DFT results

When hexagonal C1 O2 (P6222) is calculated with GGA-PBEsol, the calculated density is 3.009 g/cm^3, the average nearest-neighbour interatomic distance is 1.389 Å, the lattice parameter along the a axis is 4.258 Å, the lattice parameter c is 4.641 Å and the mean distance d_avg of the 4 nearest atoms from the C site is 1.389 Å. In the lab, C1 O2 (solid, Pa-3) shows a density of 1.6 g/cm³ (solid C1 O2, low temperature).
When hexagonal In1 N1 (P63/mmc) is calculated with GGA-PBE, the calculated density is 7.955 g/cm^3, the average nearest-neighbour interatomic distance is 2.380 Å, the lattice parameter along the a axis is 3.299 Å, the lattice parameter c is 5.707 Å and the shortest In nearest-neighbor distance is 2.380 Å. In experiments on In1 N1 (P63mc), the density is 6.81 g/cm³ (298 K).
We ran GGA-PBEsol on hexagonal Al1 C2 Sn1 Ti4 (P-6m2) and found that its calculated density is 5.321 g/cm^3, its average nearest-neighbour interatomic distance is 2.305 Å, its lattice parameter along the a axis is 3.090 Å, its lattice parameter c is 13.63 Å and its mean distance d_avg of the 12 nearest atoms from the Sn site is 3.012 Å.
We ran GGA-PBE on GeSn3O4 (P4/mmm) and found that its calculated density is 6.333 g/cm^3, its average nearest-neighbour interatomic distance is 2.387 Å, its lattice parameter along the a axis is 3.549 Å, its lattice parameter c is 10.26 Å and its mean distance d_avg of the 6 nearest atoms from the Ge site is 2.433 Å.
When tetragonal As2 Ni2 Rb1 (I4/mmm) is calculated with GGA-PBE, the calculated density is 5.280 g/cm^3, the average nearest-neighbour interatomic distance is 2.595 Å, the lattice parameter along the a axis is 4.084 Å, the lattice parameter c is 13.30 Å and the mean distance d_avg of the 16 nearest atoms from the Rb site is 3.762 Å.
When ScAl3N4 (P-43m) is calculated with GGA-PBE, the calculated density is 3.252 g/cm^3, the average nearest-neighbour interatomic distance is 1.946 Å, the lattice parameter along the a axis is 4.529 Å and the mean distance d_avg of the 4 nearest atoms from the Sc site is 2.063 Å.
We ran PBE+D3(BJ) on hexagonal Al1 B1 N1 Sb1 (P-6m2) and found that its calculated density is 4.083 g/cm^3, its average nearest-neighbour interatomic distance is 2.008 Å, its lattice parameter along the a axis is 3.477 Å, its lattice parameter c is 6.740 Å and its mean distance d_avg of the 3 nearest atoms from the Sb site is 2.008 Å.
We ran rVV10 on orthorhombic Ge1 O2 Sn1 (Cmc21) and found that its calculated density is 5.431 g/cm^3, its average nearest-neighbour interatomic distance is 1.998 Å, its lattice parameter along the a axis is 4.789 Å, its b is 4.988 Å, its lattice parameter c is 11.43 Å and its mean distance d_avg of the 4 nearest atoms from the Ge site is 2.231 Å.